Calculated properties

crystal, symmetry, system, functional, remark, result
CoMnTe2, #115, -, r2SCAN+rVV10, -, theoretical band gap in the presence of spin-orbit coupling 0.00 eV
InAlSb (In fraction 0.622), #216, random alloy, HSE06, -, theoretical band gap in the presence of spin-orbit coupling 0.84 eV; theoretical bandgap bowing coefficient b 0.20 eV
PuSnOSe2, #129, -, r2SCAN+rVV10, -, theoretical band gap in the presence of spin-orbit coupling 0.00 eV
(Lu0.65Sc0.35)2Si2O7, #12, random alloy, HSE06, -, theoretical band gap in the presence of spin-orbit coupling 6.53 eV; theoretical bandgap bowing coefficient b 0.07 eV; optical bowing coefficient including spin–orbit interaction 0.20 eV
B0.625Ga0.375N, P63/mmc, random alloy, HSE06, "The cell didn't keep the structure that is given, since its atoms moved up to 1.1 Å from their sites, so its values are those of a distorted form", theoretical band gap in the presence of spin-orbit coupling 4.16 eV
In0.108Al0.892P, F-43m, random alloy, HSE06, -, theoretical band gap in the presence of spin-orbit coupling 2.26 eV; theoretical bandgap bowing coefficient b 0.10 eV
Zr0.75Hf0.25O2, #14, random alloy, HSE06, -, theoretical band gap in the presence of spin-orbit coupling 5.27 eV; theoretical lowest direct bandgap 5.33 eV; theoretical bandgap bowing coefficient b 0.31 eV
Ba2Au3, #63, -, r2SCAN, -, theoretical band gap in the presence of spin-orbit coupling 0.00 eV
ZrGe0.75Si0.25O4, #88, random alloy, HSE06, -, theoretical band gap in the presence of spin-orbit coupling 5.83 eV; theoretical lowest direct bandgap 6.06 eV; theoretical bandgap bowing coefficient b 0.14 eV
GeS0.75Se0.25, Pnma, random alloy, HSE06, -, theoretical band gap in the presence of spin-orbit coupling 1.60 eV; theoretical bandgap bowing coefficient b 0.04 eV
As2Te1.111Se1.889, #12, random alloy, HSE06, -, theoretical band gap in the presence of spin-orbit coupling 0.89 eV; theoretical lowest direct bandgap 1.02 eV; theoretical bandgap bowing coefficient b 0.15 eV
LaY0.875In0.125O3, Pnma, random alloy, HSE06, -, theoretical band gap in the presence of spin-orbit coupling 5.95 eV; theoretical lowest direct bandgap 6.07 eV; theoretical bandgap bowing coefficient b 2.00 eV
Sn(Se0.924O0.076)2, #164, random alloy, HSE06, -, theoretical band gap in the presence of spin-orbit coupling 1.35 eV; theoretical min. direct E_g (sampled k-points) 2.02 eV; theoretical bandgap bowing coefficient b 5.25 eV; optical bowing coefficient including spin–orbit interaction 4.75 eV
BeTeSe (Se fraction 0.892), #216, random alloy, HSE06, -, theoretical band gap in the presence of spin-orbit coupling 3.09 eV; theoretical bandgap bowing coefficient b 1.50 eV; optical bowing coefficient including spin–orbit interaction 1.62 eV
Ba3V1.5As0.5O8, #166, random alloy, HSE06, -, theoretical band gap in the presence of spin-orbit coupling 5.46 eV; theoretical lowest direct bandgap 5.69 eV; theoretical bandgap bowing coefficient b 2.29 eV
Cd0.875Sn0.125S, #186, random alloy, HSE06, "The cell didn't keep the structure that is given, since its atoms moved up to 1.8 Å from their sites, so its values are those of a distorted form", theoretical band gap in the presence of spin-orbit coupling 1.49 eV
Al0.75Sc0.25F3, #167, random alloy, HSE06, -, theoretical band gap in the presence of spin-orbit coupling 9.11 eV
ZnSn(As0.625P0.375)2, #122, random alloy, HSE06, -, theoretical band gap in the presence of spin-orbit coupling 1.03 eV; theoretical bandgap bowing coefficient b 0.09 eV
Ta2Mo2C3, #12, -, r2SCAN, -, theoretical band gap in the presence of spin-orbit coupling 0.00 eV
Hf0.367Ti0.633S3, #11, random alloy, HSE06, -, theoretical band gap in the presence of spin-orbit coupling 1.35 eV; theoretical lowest direct bandgap 1.39 eV; theoretical bandgap bowing coefficient b 0.23 eV
CdZnSe (Cd fraction 0.886), #186, random alloy, HSE06, -, theoretical band gap in the presence of spin-orbit coupling 1.53 eV; theoretical bandgap bowing coefficient b 0.38 eV
Hf3CN2, #71, -, r2SCAN, -, theoretical band gap in the presence of spin-orbit coupling 0.00 eV
Hf2TiTe6, #12, -, r2SCAN+rVV10, -, theoretical band gap in the presence of spin-orbit coupling 0.00 eV
CaAl1.5Ga2.5O7, #15, random alloy, HSE06, -, theoretical band gap in the presence of spin-orbit coupling 4.91 eV; theoretical bandgap bowing coefficient b 0.32 eV
SmSbTe, #129, -, r2SCAN+rVV10, 4f levels left out, theoretical band gap in the presence of spin-orbit coupling 0.00 eV
Cu2Cd0.917Mg0.083SiSe4, #31, random alloy, HSE06, -, theoretical band gap in the presence of spin-orbit coupling 1.59 eV; theoretical bandgap bowing coefficient b 0.09 eV
Sn0.881Ge0.119O2, #136, random alloy, HSE06, -, theoretical band gap in the presence of spin-orbit coupling 2.84 eV; theoretical bandgap bowing coefficient b 1.14 eV
Pb0.756Zn0.244Se, Fm-3m, random alloy, HSE06, "The cell didn't keep the structure that is given, since its atoms moved up to 1.0 Å from their sites, so its values are those of a distorted form", theoretical band gap in the presence of spin-orbit coupling 1.01 eV
MgSiP1.5As0.5, I-42d, random alloy, HSE06, -, theoretical band gap in the presence of spin-orbit coupling 1.88 eV; theoretical bandgap bowing coefficient b 0.31 eV
Zn0.75Mg0.25TiO3, #148, random alloy, HSE06, -, theoretical band gap in the presence of spin-orbit coupling 4.82 eV; theoretical lowest direct bandgap 4.88 eV; theoretical bandgap bowing coefficient b 0.50 eV
MnRhBi3, Cmmm, -, r2SCAN+rVV10, -, theoretical band gap in the presence of spin-orbit coupling 0.00 eV
ZnSe0.491S0.509, F-43m, random alloy, HSE06, -, theoretical band gap in the presence of spin-orbit coupling 2.73 eV; theoretical bandgap bowing coefficient b 0.38 eV